Simulation summary

## SnMn$_{3}$ (P6$_{3}$/mmc), $\mathrm{Lu_{Sn}}$, 1 out of 6
LDA results
density of electronic states g(E) within roughly 0.4 eV on either side of the Fermi level: 1.376 states/eV per atom
spin polarization near the Fermi level: 36.41 %
total magnetic moment per cell: 28.6 μB
maximum site-projected spin moment: 1.700 μB

## A15 PtNb$_{3}$ (Pm$\bar{3}$n), $\mathrm{Pd_{Nb}}$, 1 out of 24
r2SCAN results
density of electronic states g(E) within roughly 0.4 eV on either side of the Fermi level: 0.929 states/eV per atom

## ordered In$_{0.2}$Ga$_{0.4}$Al$_{0.4}$N (I4mm), (110) facet, 6.4 Å thick film
HSE06 results
computed smallest direct gap: 1.978 eV

## Mg4Zn3CdS8 (P1)
PBEsol results
direction-averaged hole mass m$_{h}$ (harmonic mean): 0.524 m_0
enthalpy of mixing ΔH$_{mix}$ from the Cm end members MgCdS$_{2}$ and MgZnS$_{2}$: 2.101 meV atom⁻¹